crystal	space group	theory	calculated bandgap energy [eV]
RbAu3PI	P3m1	HSE06	0.66